Computed values

Crystal	Space group	Case	Theory	Remark	Specific surface energy [J/m^2]	experiment
C15 Pt2Er	-	(311) face	r²SCAN	-	1.70	-
W4Ta	C2/m	(010) face	r²SCAN	-	3.40	-
Tl2Sc6O	Fm-3m	(311) face	r²SCAN	-	1.33	-
Sn4PdO10	Pmn2_1	(010) face	r²SCAN	-	1.40	-
GaIrTi6	Pm-3	(210) face	GGA-PBEsol	-	2.15	-
SrBeSiO4	P4122	(112) surface	r²SCAN	-	0.97	-
Cr4ZnAsS4	P3m1	(10-13) face	r²SCAN	-	0.48	-
GaW2Zr3C4	P6_3/mmc	(0001) face	r²SCAN	-	2.50	-
InTe	Fm-3m	(111) surface	r²SCAN+rVV10	-	0.40	-
SiO2	P6_1	(11-22) face	r²SCAN	perhaps lowered by a distortion	1.54	SiO2 (phase not stated): mean surface energy = 0.287 J/m² (surface free energy in vacuo)
ZnCd2HgS4	Pmn2_1	(120) face	r²SCAN	-	0.36	-
AlScYLaO6	P4_2/n	(101) face	r²SCAN	-	1.38	-
W9Nb	P4/mmm	(110) face	r²SCAN	-	3.43	-
Rh2CoFe4Mn	P4/nmm	(112) face	r²SCAN	-	2.46	-
CsK2YNb2O8	P3m1	(11-20) surface	r²SCAN	-	0.50	-
PdMgP	F-43m	(211) face	r²SCAN	-	0.83	-
cubic antiperovskite Mg3PN	-	(100) face	r²SCAN	may be polar	1.47	-
Sr2BeSi2O7	C2/c	(110) surface	r²SCAN	-	0.90	-
Zr3Te	I-4	(110) surface	r²SCAN	-	1.31	-
Ni2Ta3Th	P6/mmm	(30-31) face, NM calculation	r²SCAN	-	2.07	-
Be8Zn2Li3B3O16	Pc	(100) face	r²SCAN	-	1.07	-
Ir3CoRe3Hf	P-6m2	(11-20) face	r²SCAN	-	2.52	-
In2Zr6N	Fm-3m	(211) face	r²SCAN	-	1.72	-
Ta3P	I-4	(100) face	r²SCAN	-	2.68	-
ZrHf3MgCa3O12	P1	(001) face	r²SCAN	-	1.24	-
TlSe	Fm-3m	(311) face	r²SCAN+rVV10	-	0.43	-
palmierite-type Ba3Nb2O8	R-3m	(10-11) surface	r²SCAN	-	0.61	-
Be3Ni2Zr	Cmmm	(111) face, NM calculation	r²SCAN	-	2.46	-
Ta5Ga2N	I4/mmm	(112) surface	r²SCAN	-	2.04	-
Ni4RhBe4Si	P4/m	(121) surface, no spin	r²SCAN	-	2.12	-
ErIrB4	Pbam	(121) surface	r²SCAN	-	2.26	-
Os3Hf2Er	P4/mmm	(110) face	r²SCAN	-	2.60	-